{"formula": "ordered SnSe₀.₅S₀.₅", "sg": "P2₁/m, No. 11", "case": "(100) face", "xc": "r2SCAN+rVV10", "surface energy per unit area [J/m^2]": 0.26}
{"formula": "Pd₂ScSn₂Ti", "sg": "P4̄m2, No. 115", "case": "(210) face", "xc": "LDA", "surface energy per unit area [J/m^2]": 1.68}
{"formula": "GdBi8Ge7SbTe19", "sg": "Cm", "case": "(11-2) surface", "xc": "r2SCAN+rVV10", "surface energy per unit area [J/m^2]": 0.38}
{"formula": "Zn5In4As4Te5", "sg": "Imm2", "case": "(010) surface", "xc": "r2SCAN+rVV10", "surface energy per unit area [J/m^2]": 0.43}
{"formula": "AlCo₅Te₂", "sg": "I4/mmm, No. 139", "case": "(001) face", "xc": "r2SCAN", "surface energy per unit area [J/m^2]": 0.07}
{"formula": "Bi₂IrNi₄Ta", "sg": "P4/mmm, No. 123", "case": "(001) face, nonmagnetic calculation", "xc": "r2SCAN", "surface energy per unit area [J/m^2]": 0.04}
{"formula": "ordered BeSiSb₀.₅As₁.₅", "sg": "C2, No. 5", "case": "(101̄) face", "xc": "r2SCAN", "surface energy per unit area [J/m^2]": 0.97}
{"formula": "BeGeO₄Sr", "sg": "P6₃, No. 173", "case": "(112̄1) face", "xc": "r2SCAN", "surface energy per unit area [J/m^2]": 1.35}
{"formula": "BaIn₄O₇", "sg": "C2/c, No. 15", "case": "(100) face", "xc": "r2SCAN", "surface energy per unit area [J/m^2]": 0.87}
{"formula": "HfMo₇N₁₂", "sg": "Cm, No. 8", "case": "(112) face", "xc": "PBEsol", "surface energy per unit area [J/m^2]": 1.88}
{"formula": "Ca₂Cu₂Ga", "sg": "Immm, No. 71", "case": "(100) face", "xc": "PBEsol", "surface energy per unit area [J/m^2]": 0.76}
{"formula": "As₂Ni₄Sc", "sg": "Cmmm, No. 65", "case": "(010) face, nonmagnetic calculation", "xc": "r2SCAN", "surface energy per unit area [J/m^2]": 0.67}
{"formula": "Sc3Mo8N16", "sg": "P63/mmc", "case": "(0001) surface", "xc": "r2SCAN", "surface energy per unit area [J/m^2]": 1.78}
{"formula": "Ni6IrZn3Al2", "sg": "P1", "case": "(001) surface, no spin", "xc": "r2SCAN", "surface energy per unit area [J/m^2]": 1.85}
{"formula": "GeO₃Tl₂", "sg": "Cmc2₁, No. 36", "case": "(110) face", "xc": "r2SCAN", "remark": "perhaps lowered by a distortion", "surface energy per unit area [J/m^2]": 0.14}
{"formula": "Al₂GaTa", "sg": "I4/mmm, No. 139", "case": "(110) face", "xc": "r2SCAN", "surface energy per unit area [J/m^2]": 1.85}
{"formula": "Ba₉N₂Pd₆", "sg": "R3̄, No. 148", "case": "(011̄2) face", "xc": "r2SCAN", "remark": "may be polar", "surface energy per unit area [J/m^2]": 0.56}
{"formula": "NaBaSnTaO6", "sg": "F-43m", "case": "(211) surface", "xc": "r2SCAN", "surface energy per unit area [J/m^2]": 1.52}
{"formula": "Be₈BiGe₈P₁₅", "sg": "P1, No. 1", "case": "(100) face", "xc": "r2SCAN", "remark": "may be polar", "surface energy per unit area [J/m^2]": 0.98}
{"formula": "Ba2HfTaO6", "sg": "P63/mmc", "case": "(10-13) surface", "xc": "r2SCAN", "remark": "may be polar", "surface energy per unit area [J/m^2]": 1.30}
{"formula": "Ag₂STe₂", "sg": "C2/m, No. 12", "case": "(101̄) face", "xc": "r2SCAN+rVV10", "remark": "perhaps lowered by a distortion", "surface energy per unit area [J/m^2]": 0.32}
{"formula": "CaMgSnTe₃", "sg": "P3m1, No. 156", "case": "(011̄1) face", "xc": "r2SCAN+rVV10", "surface energy per unit area [J/m^2]": 0.45}
{"formula": "Hf₂LiMg₂N₆Ta", "sg": "Fddd, No. 70", "case": "(010) face", "xc": "r2SCAN", "surface energy per unit area [J/m^2]": 1.39}
{"formula": "TaNiB2", "sg": "Pnma", "case": "(210) surface, no spin", "xc": "r2SCAN", "surface energy per unit area [J/m^2]": 2.83}
{"formula": "Bi₆PdRh", "sg": "Pmmn, No. 59", "case": "(011) face", "xc": "r2SCAN", "surface energy per unit area [J/m^2]": 0.62}
{"formula": "ZrIr", "sg": "Cmcm", "case": "(112) surface", "xc": "r2SCAN", "surface energy per unit area [J/m^2]": 2.00}
{"formula": "AsCl₃Rb₄", "sg": "P2₁, No. 4", "case": "(102̄) face", "xc": "r2SCAN+rVV10", "surface energy per unit area [J/m^2]": 0.22}
{"formula": "alpha′-P₄Se₃", "case": "(102) face", "xc": "r2SCAN+rVV10", "surface energy per unit area [J/m^2]": 0.14}
{"formula": "MgRuSb", "sg": "F4̄3m, No. 216", "case": "(210) face", "xc": "r2SCAN", "surface energy per unit area [J/m^2]": 0.83}
{"formula": "Ir₄MgNiZn₂", "sg": "Pmn2₁, No. 31", "case": "(101) face, nonmagnetic calculation", "xc": "r2SCAN", "surface energy per unit area [J/m^2]": 1.81}
{"formula": "Ba2MgSe3", "sg": "Pnma", "case": "(101) surface", "xc": "r2SCAN+rVV10", "surface energy per unit area [J/m^2]": 0.62}
{"formula": "GaPd₃", "sg": "P6₃/mmc, No. 194", "case": "(101̄0) face", "xc": "r2SCAN", "surface energy per unit area [J/m^2]": 1.24}